Simulation summary

## C interstitial near the interface of SiO2 on the (0001) and (000-1) faces of 4H-SiC, model 3, 0.6 Å into the amorphous SiO2 from interface 2, the C face, (000-1), of 4H-SiC against SiO2, bonded to 1 C + 1 O at charge +2, bonded to 1 C + 1 H + 2 Si at charge -2
HSE06 results
remark: one site in one model; includes a wider rearrangement of the stack; the defect moves or rebonds away from this site; not converged with the cell's size; this method missed its lab check
U_eff (q = +1): 0.58 eV
U_eff (q = 0): 1.92 eV